Calculated properties

Compound & Space group & System & Method & Result \\
\hline
ordered CoGe$_{0.25}$Si$_{0.75}$ & R3 & -1.5% biaxial strain in the (0001) plane & PET-OMAD-S (machine-learned potential) & energy relative to the unstrained cell 6.091 meV/atom; mean in-plane stress, positive in tension -6.141 GPa \\
alpha-Si$_{3}$N$_{4}$ & - & -2.25% biaxial strain in the (0001) plane & DFT-PBEsol & strain normal to the (0001) plane 1.403 % \\